Calculated properties

| Compound | Space group | Method | EPC constant λ | Average distance an electron travels between collisions at 300 K [nm] |
|---|---|---|---|---|
| Pt3Zn5 | Cmmm | r²SCAN | 0.306 | 15.12 |
| Sc3TiN4 | Cmmm | r²SCAN | 0.315 | 11.86 |